We ran r2SCAN meta-GGA on the AlPtSc(100) surface [Pnma, orthorhombic] and found that its work function φ is 3.0 eV.
We ran r2SCAN meta-GGA on the (310) surface of TaO [Pm-3m] and found that its work function φ is 3.5 eV.